Simulation summary

BLYP run on AuSbF₆ (R3̄) (remark: doubtful) finished: harmonic average of the effective mass of holes over crystal directions = 5.609 m₀
PBEsol run on NbTaLu₄K₂O₁₂ (Cm) (remark: doubtful) finished: harmonic average of the effective mass of holes over crystal directions = 1.921 m₀
r2SCAN+D3(BJ)-ATM run on potassium rubidium cadmium arsenide K₃RbCdAs₂ (R3m) finished: harmonic average of the effective mass of holes over crystal directions = 1.922 m₀
TASK run on Ga₂MgAs₂O₇ (R32) finished: harmonic average of the effective mass of holes over crystal directions = 2.606 m₀
rSCAN run on HfPdPb (F-43m) finished: harmonic average of the effective mass of holes over crystal directions = 0.397 m₀
r²SCAN run on Ga₄PAs₂Sb (I4̄2m) finished: harmonic average of the effective mass of holes over crystal directions = 0.144 m₀
SCAN run on Cd₂Zn₂Se₃Te (Pm) finished: harmonic average of the effective mass of holes over crystal directions = 0.240 m₀
TASK run on cesium magnesium gold telluride CsMgAuTe₂ (Cmme) (remark: doubtful) finished: harmonic average of the effective mass of holes over crystal directions = 0.853 m₀
AM05 run on Ge₃Si₁₁ (R3m) finished: harmonic average of the effective mass of holes over crystal directions = 0.188 m₀
mBJ run on Al₂GaBN₄ (I4̄2m) finished: harmonic average of the effective mass of holes over crystal directions = 0.682 m₀
PBEsol run on yttrium aluminum nitride YAlN₂ (P3m1) finished: harmonic average of the effective mass of holes over crystal directions = 1.895 m₀, GH = 42.51 GPa, polycrystalline Young's modulus (Hill) = 115.7 GPa, elastic constant C11 = 200.0 GPa, elastic constant C12 = 92.72 GPa
r2SCAN+D3(BJ)-ATM run on MgZn3Hg2O6 (Pm) (remark: doubtful) finished: harmonic average of the effective mass of holes over crystal directions = 1.134 m₀